Calculated properties

Compound	Case	Functional	Remark	Q_Bader (mean, before modification) of surface Ge that ends up bonded to 1 added S [e]	Mean QTAIM (Bader) atomic charge of surface Ge in the modified surface, 1 added S attached [e]	Average backbond length to Ge before the modification for surface Ge bound to 1 of the added S (intact backbonds only) [Å]	Final mean length of surviving Ge–Ge back bonds at surface Ge coordinated by 1 added S [Å]
S-covered Ge(100) at 1.6 S atoms/nm², starting from the clean p(2×2) buckled-dimer surface	1.28 nm² cell	r²SCAN+rVV10	a rebuilt layer, which a real surface needn't reach	0.00	0.27	2.497	2.512